crystal, case, theory, remark, result
4H-SiC (11-20) surface with all dangling bonds capped by H, "reaction NH2(g) + H* → NH3(g) (abstraction by a radical) at a surface Si atom, surface supercell of 1.07 nm²", r²SCAN+rVV10, not checked against measurements, "adsorption energy before reaction (negative if bound) -0.21 eV; reaction energy (from the separated reactants to the separated products) -0.91 eV; reaction energy (from the separated reactants to the adsorbed products, before desorption) -1.12 eV; desorption energy of the gaseous product 0.21 eV"
"clean Ge(001)-2×1, strained by +1.5% in its plane", "reaction PH3(g) → PH2* + H* (dissociative adsorption) at the two atoms of one dimer (bare Ge and bare Ge), 2.64 nm² cell", rev-vdW-DF2//r²SCAN+rVV10, not checked against measurements, adsorption energy before reaction (negative if bound) -0.83 eV; reaction energy (from the separated reactants to the product) -1.21 eV
pristine (110) facet of InP, "reaction H2O(g) → OH* + H* (dissociative adsorption; OH goes to the In atom and H to the P atom) at two top atoms that surface each other across a trough (bare In and bare P), simulation cell of area 1.47 nm²", rev-vdW-DF2//r²SCAN+rVV10, not checked against measurements, adsorption energy before reaction (negative if bound) -0.85 eV; reaction energy (from the separated reactants to the product) -0.18 eV
α-cristobalite SiO2(101) with 4.9 single silanols per nm², "reaction O-AlEt2* + H2O → O-AlEt(OH)* + C2H6 (co-reactant's ligand exchange; following O-H* + AlEt3 → O-AlEt2* + C2H6; the grafted Al is bonded to one O and one OH of the surface), 1.63 nm² cell", ωB97M-V//r²SCAN+rVV10, not checked against measurements, "adsorption energy before reaction (negative if bound) -0.94 eV; reaction energy (from the separated reactants to the separated products) -0.99 eV; reaction energy (from the separated reactants to the separated products, at the best site found) -1.89 eV; reaction energy (from the separated reactants to the adsorbed products, before desorption) -1.32 eV; desorption energy of the gaseous product 0.33 eV"
β-Si3N4(0001) with surface densities of 6.0 NH2/nm² and 6.0 NH/nm², "etch step (*N)2(*NH)Si(NH2) + COF2(g) → (*N)2(*NH)SiF + NH2(COF)(g) (COF2 replacing NH2), cell area 1.50 nm²", HSE06-D3(BJ)//r²SCAN+rVV10, not checked against measurements, "adsorption energy before reaction (negative if bound) -0.51 eV; reaction energy (from the separated reactants to the separated products) -1.56 eV; reaction energy (from the separated reactants to the adsorbed products, before desorption) -2.26 eV; desorption energy of the gaseous product 0.71 eV"
clean β2(2×4)-reconstructed GaAs(001), "reaction In(CH3)3(g) → In(CH3)2* + CH3* (dissociative adsorption) at the two atoms of one dimer (bare As and bare As), dimer in the top layer, surface cell of 2.55 nm²", HSE06-D3(BJ)//r²SCAN+rVV10, not checked against measurements, adsorption energy before reaction (negative if bound) -0.86 eV; reaction energy (from the separated reactants to the product) -1.75 eV
(100) silicon with a 2×1 dimer reconstruction and every dimer atom singly Cl-terminated, "etch step (*Si)2(*SiCl)SnCl + HCl(g) → (*Si)(*SiCl)SnCl2 + *SiH (HCl breaking the Sn-Si back bond; Sn in place of the reacting Si atom), in-plane cell area of 1.18 nm²", HSE06-D3(BJ)//r²SCAN+rVV10 with a ωB97M-V cluster correction, not checked against measurements, adsorption energy before reaction (negative if bound) -0.17 eV; reaction energy (from the separated reactants to the product) 0.26 eV
"Si0.5Ge0.5(100)-(2×1), with one Cl on each dimer atom", "etch step (*Si)SiCl3 + HCl(g) → *SiH + SiCl4(g) (HCl breaking the last Si-Si back bond; once the site has reacted with 2 HCl), 1.22 nm² cell", rev-vdW-DF2//r²SCAN+rVV10, not checked against measurements; includes the strain of a crowded layer; one random arrangement of the alloy, "adsorption energy before reaction (negative if bound) -0.16 eV; reaction energy (from the separated reactants to the separated products) -1.42 eV; reaction energy (from the separated reactants to the adsorbed products, before desorption) -1.81 eV; desorption energy of the gaseous product 0.39 eV"
m-ZrO2(-111) surface hydroxylated with 4.5 bridge-bonded OH per nm², "reaction (O)2Zr(NEtMe)2* + H2O → (O)2Zr(NEtMe)(OH)* + HNEtMe (co-reactant's ligand exchange; following O-H* + Zr(NEtMe)4 → O-Zr(NEtMe)3* + HNEtMe and then O-H* + O-Zr(NEtMe)3* → (O)2Zr(NEtMe)2* + HNEtMe; the grafted Zr is bonded to four O of the surface), surface supercell of 1.33 nm²", ωB97M-V//r²SCAN+rVV10, not checked against measurements; the reference surface relaxed to a lower form, "adsorption energy before reaction (negative if bound) -1.42 eV; reaction energy (from the separated reactants to the separated products) 0.74 eV; reaction energy (from the separated reactants to the separated products, at the best site found) -0.43 eV; reaction energy (from the separated reactants to the adsorbed products, before desorption) -1.29 eV; desorption energy of the gaseous product 2.03 eV"
clean Si(001)-2×1 with a single P atom immediately beneath the site, "reaction SiH3CH3(g) → SiH2CH3* + H* (dissociative adsorption) at the two atoms of one dimer (bare Si and bare Si), surface supercell of 2.36 nm²", rev-vdW-DF2//r²SCAN+rVV10, not checked against measurements, adsorption energy before reaction (negative if bound) -0.45 eV; reaction energy (from the separated reactants to the product) -2.12 eV
clean (111) surface of Cu2O, "ligand transfer O* + SF4 → O-SF3* + F*, which hands F to a top Cu atom (originally bonded to 1 O), cell area 1.24 nm²", HSE06-D3(BJ)//r²SCAN+rVV10, not checked against measurements, "adsorption energy before reaction (negative if bound) -0.94 eV; reaction energy (from the separated reactants to the product, at the best site found) -0.84 eV"
clean monoclinic HfO2(-111) surface, "etch step *HfF + HF(g) → *HfF-F + H (on 1 O) (HF splitting its H-F bond; once the site has reacted with 1 HF), cell area 1.31 nm²", HSE06-D3(BJ)//r²SCAN+rVV10, not checked against measurements, adsorption energy before reaction (negative if bound) -1.13 eV; reaction energy (from the separated reactants to the product) -1.33 eV
HfF4(100) with one added HfF4 unit, "ligand transfer F* + SiCl2(CH3)2 → Cl* + SiFCl(CH3)2, which hands Cl to the added Hf atom (originally bonded to 6 F), 1.52 nm² cell", r²SCAN+rVV10, not checked against measurements, "adsorption energy before reaction (negative if bound) -0.70 eV; reaction energy (from the separated reactants to the separated products) -0.21 eV; reaction energy (from the separated reactants to the adsorbed products, before desorption) -1.04 eV; desorption energy of the gaseous product 0.83 eV"
H-covered diamond(111), "reaction H(g) + H* → H2(g) (abstraction by a radical) at a surface C atom, 0.88 nm² cell", r²SCAN+rVV10, not checked against measurements, "adsorption energy before reaction (negative if bound) -0.12 eV; reaction energy (from the separated reactants to the separated products) -0.27 eV; reaction energy (from the separated reactants to the adsorbed products, before desorption) -0.34 eV; desorption energy of the gaseous product 0.07 eV"
H-covered AlN(0001), "reaction Mg(C5H5)2(g) + H* → MgC5H5* + C5H6(g) (exchange with a surface group; the molecule's C atom bonds to the surface group's H atom, and the rest of the molecule stays on the surface) at a surface Al atom, H on three top atoms in four, 1.00 nm² cell", r²SCAN+rVV10, not checked against measurements, adsorption energy before reaction (negative if bound) -1.69 eV
"(001)-(2×1) surface of Si0.75Ge0.25, hydrogen-terminated away from the reaction site", "reaction SiH2Cl2(g) → SiH2Cl* + Cl* (dissociative adsorption) at the two atoms of one dimer (bare Si and bare Si), surface supercell of 2.41 nm²", HSE06-D3(BJ)//r²SCAN+rVV10 with a ωB97M-V cluster correction, not checked against measurements; one random arrangement of the alloy, adsorption energy before reaction (negative if bound) -0.52 eV; reaction energy (from the separated reactants to the product) -2.49 eV